- MnCu$_6$Al (space group P$\bar{6}$m2): r²SCAN number of 3d electrons per manganese atom in filled states 5.6, band center ε_3d − E$_F$ of occupied Mn states -3.46 eV, number of 3d electrons per copper atom in filled states 9.8, band center ε_3d − E$_F$ of occupied Cu states -3.43 eV, number of 3p electrons per aluminum atom in filled states 2.9, band center ε_3p − E$_F$ of occupied Al states -4.04 eV
- FeGa4Al (space group I4/mcm): r²SCAN number of 3d electrons per iron atom in filled states 6.9, band center ε_3d − E$_F$ of occupied Fe states -2.18 eV, number of 4s electrons per gallium atom in filled states 1.1, band center ε_4s − E$_F$ of occupied Ga states -6.11 eV, number of 4p electrons per gallium atom in filled states 2.0, band center ε_4p − E$_F$ of occupied Ga states -3.92 eV
- Ba$_3$Rh$_2$Bi$_4$ (space group C2/m): r2SCAN+rVV10 number of 5p electrons per barium atom in filled states 6.0, band center ε_5p − E$_F$ of occupied Ba states -14.00 eV, number of 4d electrons per rhodium atom in filled states 8.6, band center ε_4d − E$_F$ of occupied Rh states -2.17 eV, number of 6s electrons per bismuth atom in filled states 1.8, band center ε_6s − E$_F$ of occupied Bi states -10.93 eV
- LaCu$_2$ZnGa (space group I$\bar{4}$m2): r²SCAN number of 3d electrons per zinc atom in filled states 10, band center ε_3d − E$_F$ of occupied Zn states -7.38 eV, number of 4s electrons per gallium atom in filled states 1.4, band center ε_4s − E$_F$ of occupied Ga states -6.33 eV, number of 4p electrons per gallium atom in filled states 2.7, band center ε_4p − E$_F$ of occupied Ga states -2.55 eV
- Cs$_8$Au$_4$HBr$_3$ (space group R$\bar{3}$m): r2SCAN+rVV10 number of 5p electrons per cesium atom in filled states 6.0, Cs 5p-band center vs. VBM (occupied states) -8.26 eV, number of 5d electrons per gold atom in filled states 10, Au 5d-band center vs. VBM (occupied states) -2.01 eV, number of 1s electrons per hydrogen atom in filled states 1.6, H 1s-band center vs. VBM (occupied states) -0.18 eV
- NdAgAs$_2$ (space group P4/nmm): r²SCAN number of 5d electrons per neodymium atom in filled states 2.2, number of 4d electrons per silver atom in filled states 9.8, band center ε_4d − E$_F$ of occupied Ag states -4.64 eV, number of 4s electrons per arsenic atom in filled states 1.6, band center ε_4s − E$_F$ of occupied As states -10.55 eV, number of 4p electrons per arsenic atom in filled states 3.7
- Y$_{10}$Sn$_3$Te$_3$ (space group P$\bar{6}$2m): r²SCAN number of 4d electrons per yttrium atom in filled states 2.2, band center ε_4d − E$_F$ of occupied Y states -1.93 eV, number of 5s electrons per tin atom in filled states 1.3, band center ε_5s − E$_F$ of occupied Sn states -7.79 eV, number of 5p electrons per tin atom in filled states 3.2, band center ε_5p − E$_F$ of occupied Sn states -2.22 eV
- NaAuBr4·2H2O (space group Pnma): r2SCAN+rVV10 number of 4p electrons per bromine atom in filled states 5.4, Br 4p-band center vs. VBM (occupied states) -1.57 eV
- HfZr$_2$TiN (space group P4/mmm): r²SCAN number of 5d electrons per hafnium atom in filled states 3.0, band center ε_5d − E$_F$ of occupied Hf states -1.17 eV, number of 4d electrons per zirconium atom in filled states 3.0, band center ε_4d − E$_F$ of occupied Zr states -1.73 eV, number of 3d electrons per titanium atom in filled states 2.6, band center ε_3d − E$_F$ of occupied Ti states -1.71 eV
- La$_2$NiZnC (space group P4/mmm): r²SCAN number of 5d electrons per lanthanum atom in filled states 2.3, band center ε_5d − E$_F$ of occupied La states -2.03 eV, number of 4f electrons per lanthanum atom in filled states 0.2, band center ε_4f − E$_F$ of occupied La states -1.60 eV, number of 3d electrons per nickel atom in filled states 8.6, band center ε_3d − E$_F$ of occupied Ni states -2.46 eV
- Fe$_3$Pd$_2$ (space group P4/mmm): r²SCAN number of 3d electrons per iron atom in filled states 6.6, band center ε_3d − E$_F$ of occupied Fe states -3.11 eV, number of 4d electrons per palladium atom in filled states 9.3, band center ε_4d − E$_F$ of occupied Pd states -3.55 eV
- ScNi2Zn (space group Fm-3m): r²SCAN number of 3d electrons per scandium atom in filled states 2.1, band center ε_3d − E$_F$ of occupied Sc states -2.44 eV, number of 3d electrons per nickel atom in filled states 8.9, band center ε_3d − E$_F$ of occupied Ni states -1.94 eV, number of 3d electrons per zinc atom in filled states 9.9, band center ε_3d − E$_F$ of occupied Zn states -7.17 eV
- Rh$_6$B$_2$P (space group C2/m): r²SCAN number of 4d electrons per rhodium atom in filled states 8.2, band center ε_4d − E$_F$ of occupied Rh states -2.83 eV, number of 2p electrons per boron atom in filled states 2.3, band center ε_2p − E$_F$ of occupied B states -4.41 eV, number of 3p electrons per phosphorus atom in filled states 3.2, band center ε_3p − E$_F$ of occupied P states -5.99 eV
- Ba2Au4InGa3 (space group P-4m2): r²SCAN number of 5p electrons per indium atom in filled states 2.3, band center ε_5p − E$_F$ of occupied In states -2.86 eV, number of 4s electrons per gallium atom in filled states 1.5, band center ε_4s − E$_F$ of occupied Ga states -6.09 eV, number of 4p electrons per gallium atom in filled states 2.5, band center ε_4p − E$_F$ of occupied Ga states -2.86 eV
- Au$_5$Ga (space group Cmmm): r²SCAN number of 5d electrons per gold atom in filled states 9.7, band center ε_5d − E$_F$ of occupied Au states -4.62 eV, number of 4s electrons per gallium atom in filled states 1.5, band center ε_4s − E$_F$ of occupied Ga states -6.48 eV, number of 4p electrons per gallium atom in filled states 2.4, band center ε_4p − E$_F$ of occupied Ga states -4.52 eV
- Al8Fe4Tm (space group I4/mmm): r²SCAN number of 5d electrons per thulium atom in filled states 2.4, band center ε_5d − E$_F$ of occupied Tm states -2.63 eV, number of 3d electrons per iron atom in filled states 6.9, band center ε_3d − E$_F$ of occupied Fe states -2.28 eV, number of 3p electrons per aluminum atom in filled states 2.3, band center ε_3p − E$_F$ of occupied Al states -3.86 eV
- Sc2Co5SnSi2 (space group P4/mbm): r²SCAN number of 5p electrons per tin atom in filled states 3.0, band center ε_5p − E$_F$ of occupied Sn states -3.77 eV, number of 3p electrons per silicon atom in filled states 3.1, band center ε_3p − E$_F$ of occupied Si states -4.31 eV
- CaLa3Y3Se8 (space group R-3m): r2SCAN+rVV10 number of 5d electrons per lanthanum atom in filled states 2.1, number of 4f electrons per lanthanum atom in filled states 0.2, band center ε_4f − E$_F$ of occupied La states -2.69 eV, number of 4d electrons per yttrium atom in filled states 2.0, number of 4p electrons per selenium atom in filled states 4.7, band center ε_4p − E$_F$ of occupied Se states -4.24 eV
- Ca3As2 (space group P-3m1): r2SCAN+rVV10 number of 4s electrons per arsenic atom in filled states 1.8, As 4s-band center vs. VBM (occupied states) -9.50 eV, number of 4p electrons per arsenic atom in filled states 5.0, As 4p-band center vs. VBM (occupied states) -1.41 eV
- HgNi$_5$Br$_{12}$ (space group C2/m): r2SCAN+U+rVV10 number of 5d electrons per mercury atom in filled states 10, Hg 5d-band center vs. VBM (occupied states) -5.82 eV, number of 3d electrons per nickel atom in filled states 8.3, Ni 3d-band center vs. VBM (occupied states) -3.55 eV, number of 4p electrons per bromine atom in filled states 5.5, Br 4p-band center vs. VBM (occupied states) -2.17 eV
- Cu3NbTe2Se2 (space group Cmm2): r2SCAN+rVV10 number of 5p electrons per tellurium atom in filled states 4.4, Te 5p-band center vs. VBM (occupied states) -2.93 eV, number of 4p electrons per selenium atom in filled states 4.6, Se 4p-band center vs. VBM (occupied states) -3.54 eV
- ZnVO(SeO$_3$)$_2$ (space group P2$_1$/c): r2SCAN+U number of 3d electrons per zinc atom in filled states 9.9, Zn 3d-band center vs. VBM (occupied states) -5.39 eV, number of 3d electrons per vanadium atom in filled states 3.0, V 3d-band center vs. VBM (occupied states) -3.18 eV, number of 4p electrons per selenium atom in filled states 2.0, Se 4p-band center vs. VBM (occupied states) -5.89 eV
- Sr2YBiCu2O7 (space group Ima2): r2SCAN+U number of 4d electrons per yttrium atom in filled states 1.2, Y 4d-band center vs. VBM (occupied states) -3.65 eV, number of 6s electrons per bismuth atom in filled states 1.6, Bi 6s-band center vs. VBM (occupied states) -9.20 eV, number of 6p electrons per bismuth atom in filled states 1.5, Bi 6p-band center vs. VBM (occupied states) -4.02 eV
- CdGa$_4$As$_4$S (space group R3m): r²SCAN number of 4d electrons per cadmium atom in filled states 10, Cd 4d-band center vs. VBM (occupied states) -8.64 eV, number of 4s electrons per gallium atom in filled states 1.1, Ga 4s-band center vs. VBM (occupied states) -7.01 eV, number of 4p electrons per gallium atom in filled states 1.8, number of 4s electrons per arsenic atom in filled states 1.5